ordered Ba₀.₇₅Sr₀.₂₅GaSi (P6̄m2), -0.75% uniaxial strain along [0001] by PBEsol -> volume per atom 25.1 Å^3/atom